## NbW2CrP2 in P4mm, No. 99, Mn_{Nb}, 1-in-4 replacement
r²SCAN results
remark: doubtful: it includes the strain energy of another functional's geometry
ΔE_sub: 1.28 eV

## WMo3S8 in Cm, No. 8
MACE-MPA-0 (machine-learned potential) results
remark: doubtful: it includes the strain energy of another functional's geometry
formation energy per atom: -0.83 eV atom⁻¹

## A15 V3Si in Pm-3n, neutral Si vacancy, 32-atom cell
r²SCAN results
N(E) within ~0.4 eV of EF: 1.162 states/eV per atom

## HgMg3S2Se2 in P3m1, No. 156, (11-20) slab, 8.3 Å thick film
PBEsol results
electron affinity (EA): 4.05 eV

## SrAl2Si2 in P-3m1, No. 164, (10-11) slab, 9.7 Å thick film
PBEsol results
N(E) within ~0.2 eV of EF: 0.065 states/eV per atom

## NiAl3 in R-3m, (11-20) surface, 5.7 Å film
PBEsol results
N(E) within ~0.2 eV of EF: 0.530 states/eV per atom

## thallous iodide (TlI), (110)-oriented film, thickness ≈ 15 Å, In substituted for the outermost Tl
r²SCAN results
computed bandgap energy: 1.21 eV

## B1 lead sulphide
WC results
computed bandgap energy: 0.38 eV
observed: band gap 0.4 eV (bulk)

## Na3LiS4 in P-6m2, (11-20) surface, 10.8 Å film
PBE results
computed bandgap energy: 1.17 eV

## InGaSe2 in Cm, No. 8
PBE+D3(BJ) results
volume per atom: 26.8 Å³ per atom

## Mg2ZnS3 in Immm, No. 71
PBEsol results
computed maximum gap around the Fermi energy: 1.325 eV
computed energy gap between occupied and unoccupied states: 1.325 eV

## HfTiTe4, neutral Te vacancy (next to 2 Hf and 1 Ti) in a sheet, 36-atom cell, from the pure elements
r2SCAN+D3(BJ) results
remark: doubtful: it includes the strain energy of another functional's geometry
formation enthalpy: 2.38 eV

## Sc2AlInN4 in Pmm2, No. 25
GW (G0W0@PBE) results
computed bandgap energy: 2.40 eV

## HfSnSe3Te in P3m1
PBE+D3(BJ) results
formation energy per atom: -0.72 eV atom⁻¹

## lanthanum silver oxysulfide (LaAgOS) in P4/nmm, No. 129
PBE+D3(BJ) results
computed bandgap energy: 1.43 eV

## clinosafflorite (cobalt diarsenide), (010) slab, 8.7 Å thick film
PBEsol results
surface energy σ: 1.48 J m-2